Computed values

Formula; Symmetry; Case; Functional; Remark; Result
Al4Ba7Ge9; Fmm2, orthorhombic; neutral V_Ge defect (site 3 of 5), 40 atoms per supercell; GGA-PBEsol; -; density of electronic states g(E) within roughly 0.4 eV on either side of the Fermi level 0.384 states/eV per atom
CdZn2Te3(100); Cmc21, orthorhombic; 19.7 Å slab; optB86b-vdW; doubtful: it includes the strain energy of another functional's geometry; surface energy γ 0.36 J/m2
GaIn6P6Sb; Cm, monoclinic; neutral Ga_In defect (site 2 of 6), 42 atoms per supercell; HSE06 hybrid DFT; doubtful: the run may have ended in a false, metastable or unconverged electronic or spin state; calculated gap between the highest occupied and lowest unoccupied levels 0.151 eV
GaMg3(11-20); P-6m2, hexagonal; 6.4 Å slab; HSE06 hybrid DFT; doubtful; work function 3.54 eV
FeTaP; Pnma, orthorhombic; -; PET-OMat-S (machine-learned potential); -; heat of formation -0.83 eV/atom
RhIr2Cr; Ama2, orthorhombic; -; PET-OMat-S (machine-learned potential); without LO-TO splitting; highest optical phonon frequency at Γ 238 cm⁻¹
Cu4YP2; P42/mnm, tetragonal; neutral V_Y defect, 28 atoms per supercell; HISS; -; density of electronic states g(E) within roughly 0.4 eV on either side of the Fermi level 0.129 states/eV per atom
InCu2LaO4(11-20); P-3m1, trigonal; 5.4 Å slab; r2SCAN meta-GGA; -; surface energy γ 0.77 J/m2